| Crystal | Symmetry | Theory | Remark | Result |
|---|---|---|---|---|
| Ag3(SO4)F | P-43m | r2SCAN | signs depend on the cell's orientation | EO coefficient r41 -0.41 pm/V |
| Ba3(BO3)(PO4) | P63mc | r2SCAN | signs depend on the cell's orientation | EO coefficient r13 -0.81 pm/V; EO coefficient r33 0.62 pm/V; EO coefficient r51 0.27 pm/V |
| Pb9TiO11 | #75 | r2SCAN and r2SCAN+rVV10 | signs depend on the cell's orientation | EO coefficient r33 -0.54 pm/V; EO coefficient r51 0.39 pm/V; EO coefficient r13 -0.35 pm/V; EO coefficient r41 -0.20 pm/V |
| GeAs4Se8 | F-43m | r2SCAN and r2SCAN+rVV10 | signs depend on the cell's orientation | EO coefficient r41 2.39 pm/V |
| SrGaGeH | #156 | r2SCAN | signs depend on the cell's orientation | EO coefficient r33 -2.01 pm/V; EO coefficient r13 -0.93 pm/V; EO coefficient r51 -0.50 pm/V; EO coefficient r22 0.21 pm/V |
| Ga3AsS3 | Cm | r2SCAN | signs depend on the cell's orientation | EO coefficient r11 -3.10 pm/V; EO coefficient r42 1.86 pm/V; EO coefficient r33 -1.48 pm/V; EO coefficient r51 -1.45 pm/V; EO coefficient r31 1.36 pm/V; EO coefficient r23 1.22 pm/V |
| In4P6N12S | #8 | r2SCAN | signs depend on the cell's orientation | EO coefficient r42 0.95 pm/V; EO coefficient r23 -0.58 pm/V; EO coefficient r53 -0.42 pm/V; EO coefficient r33 0.06 pm/V |
| Cu2MgSiSe3S | #8 | r2SCAN | signs depend on the cell's orientation | EO coefficient r53 0.10 pm/V; EO coefficient r11 -0.09 pm/V; EO coefficient r31 0.07 pm/V; EO coefficient r21 0.02 pm/V |
| BaBeSiO4 | Cm | r2SCAN | signs depend on the cell's orientation | EO coefficient r13 1.50 pm/V; EO coefficient r23 1.47 pm/V; EO coefficient r53 1.37 pm/V; EO coefficient r21 1.27 pm/V |
| kesterite-type Cu2ZnGeS4 | - | r2SCAN | signs depend on the cell's orientation | EO coefficient r41 2.88 pm/V; EO coefficient r63 2.73 pm/V; EO coefficient r51 1.71 pm/V; EO coefficient r13 1.35 pm/V |
| Y4O(NO3)(OH)9 | #4 | r2SCAN | signs depend on the cell's orientation | EO coefficient r52 0.67 pm/V; EO coefficient r63 0.41 pm/V; EO coefficient r43 -0.34 pm/V; EO coefficient r61 0.34 pm/V; EO coefficient r41 0.28 pm/V; EO coefficient r12 0.28 pm/V |
| InGaS3 | #169 | r2SCAN | signs depend on the cell's orientation | EO coefficient r33 1.36 pm/V; EO coefficient r13 -0.70 pm/V; EO coefficient r51 -0.66 pm/V; EO coefficient r41 0.06 pm/V |